[r2SCAN] tantalum nitride (space group P-62m), F interstitial defect (F_i), ground-state configuration, F adjacent to 4 Ta and 6 N: F LVM energy (lowest of 3 modes, fixed host) = 62 meV, intermediate ħω of the three localized F modes in a rigid host lattice = 64 meV, vibrational quantum hν of F in a rigid host (stiffest of three modes) = 64 meV
[r2SCAN] titanium disilicide (space group Fddd), F bound to the Ti vacancy, F with 1 Si and 1 Ti neighbors: F LVM energy (lowest of 3 modes, fixed host) = 29 meV, intermediate ħω of the three localized F modes in a rigid host lattice = 29 meV, vibrational quantum hν of F in a rigid host (stiffest of three modes) = 51 meV
[r2SCAN] platinum (space group Fm-3m), F interstitial defect (F_i), energetically preferred site, F with 4 neighboring Pt (remark: run without spin, though r2SCAN would give the crystal moments): F LVM energy (lowest of 3 modes, fixed host) = 41 meV, intermediate ħω of the three localized F modes in a rigid host lattice = 41 meV, vibrational quantum hν of F in a rigid host (stiffest of three modes) = 41 meV
[r2SCAN] ruthenium monosilicide (space group Pm-3m), F bound to the Ru vacancy, F with 3 Si and 1 Ru neighbors: F LVM energy (lowest of 3 modes, fixed host) = 24 meV, intermediate ħω of the three localized F modes in a rigid host lattice = 31 meV, vibrational quantum hν of F in a rigid host (stiffest of three modes) = 38 meV